MgLaYAl in F-43m by HSE06 hybrid DFT → single-crystal elastic constant C44 55.81 GPa, Poisson's ratio (Voigt–Reuss–Hill average) 0.210, speed of sound (longitudinal, polycrystalline) 4.789 km s⁻¹, transverse acoustic velocity vT in polycrystalline form 2.902 km s⁻¹, ΘD (elastic) 318.3 K
lanthanum zinc phosphide (LaZn₂P₂) in I4/mmm, #139 by PET-OMat-S (machine-learned potential) → single-crystal elastic constant C44 22.35 GPa, Poisson's ratio (Voigt–Reuss–Hill average) 0.313, speed of sound (longitudinal, polycrystalline) 4.615 km s⁻¹, transverse acoustic velocity vT in polycrystalline form 2.408 km s⁻¹, ΘD (elastic) 301.1 K
CaLa₂Cd₃ intermetallic in P4/mmm, #123 by SevenNet-0 (machine-learned potential) → single-crystal elastic constant C44 15.22 GPa, Poisson's ratio (Voigt–Reuss–Hill average) 0.378, speed of sound (longitudinal, polycrystalline) 2.883 km s⁻¹, transverse acoustic velocity vT in polycrystalline form 1.276 km s⁻¹, ΘD (elastic) 137.9 K
Hg4S2SeTe in I-42m by Stillinger-Weber (force field) → single-crystal elastic constant C44 23.90 GPa, Poisson's ratio (Voigt–Reuss–Hill average) 0.344, speed of sound (longitudinal, polycrystalline) 3.209 km s⁻¹, transverse acoustic velocity vT in polycrystalline form 1.564 km s⁻¹, ΘD (elastic) 172.6 K